Calculated properties

PBEsol on HSE06 geometries gives Ge on Y's site next to N on O's site in cubic Y2O3 in Ia-3 (charge +1, spin 1/2, on the Y site with 6 O at a mean 2.28 Å, about C1 symmetry, nucleus: Y with 5 O at 2.18 to 2.34 Å and 1 N at 2.61 Å, 2.61 Å from the atom with the most spin) (remark: the isotropic part lacks core polarization) an A_iso(⁸⁹Y) of 0.00 MHz and an anisotropic ⁸⁹Y hyperfine parameter b (A∥ = a + 2b) of -2.24 MHz.
RPBE gives Ag3Sn intermetallic in Pmmn (D0a, axes ordered b < c < a, [001] tension with all other stress components relaxed to zero) (remark: not checked against measurements; in r2SCAN an instability sets in before the peak) an engineering strain corresponding to the ideal tensile strength of 22.5 %.
optB88-vdW//rev-vdW-DF2 predicts that Ru(dmbd)(CO)3 adsorbed on Ru(0001) precovered with 7.5 CO per nm² (1.59 nm² cell, dmbd: 2,3-dimethylbutadiene) (remark: the same calculation in rev-vdW-DF2 missed its lab check on clean surfaces) has an adsorption energy (negative values indicate binding) of -3.10 eV.
r2SCAN meta-GGA gives the Y_Zr–V_O pair in ordered Hf0.5Zr0.5O2 in Pc (1Hf+2Zr-coordinated O site (mean 2.11 Å), net spin polarization 0 μB in the +1 charge state and 1 μB in the 0 charge state) (remark: the host also self-traps holes; such energies were too low in their lab check) a vertical optical emission energy, defect to valence band, charge 0 before capture of 1.97 eV and a vertical optical transition energy for hole ionization at q = +1 of 4.17 eV.
HSE06 hybrid DFT predicts that the Ge_C–Mg_C pair in cubic diamond (C) (charge +1, spin 1/2, about Cs symmetry, nucleus: C with 4 C at 1.49 to 1.54 Å, 2.42 Å from the atom with the most spin) has a ¹³C hyperfine tensor eigenvalue with the smallest absolute value of 3.47 MHz, a middle principal component of the carbon-13 HFC tensor (ordered by magnitude) of 3.87 MHz, a principal ¹³C hyperfine coupling constant of largest magnitude of 11.3 MHz and a part of the ¹³C hyperfine constant a_iso due to core-electron spin polarization of -2.43 MHz.
BEEF-vdW on rev-vdW-DF2 geometries predicts that an ordered monolayer of the alkene C10H20 (Si-H* + R-CH=CH2 → Si-CH2CH2R*, R = octyl) on Si(110):H (1 H per topmost Si) (remark: this kind of calculation missed its lab check) has a grafting density σ with the lower energy per molecule (tested at 3.19 and 4.79) of 3.19 molecules/nm².
HSE06 on r²SCAN geometries predicts that a Zn atom (bonded to 4 O at 1.88 to 2.06 Å) in Ga-Zn-O in the amorphous phase (Ga:Zn at. ratio 1:5) (pristine, quenched model 5) (remark: such values missed their lab check; a learned potential made the glass) has a QCC C_Q for Zn-67 of 22.9 MHz.
ωB97M-V/SMD//B3LYP-D4 with 12 explicit outer waters gives the aqueous equilibrium [In(C3H4N2)2(H2O)4]³⁺ ⇌ [In(C3H4N2)2(OH)(H2O)3]²⁺ + H⁺ (ligand, in any protonation state: pyrazole) (remark: this method missed its lab check; the method's mean absolute error on like measurements is 1.6 log units) an acidity constant pK_a at 25 °C of 1.9 and a standard molar Gibbs energy of reaction at 25 °C of 10.9 kJ mol⁻¹.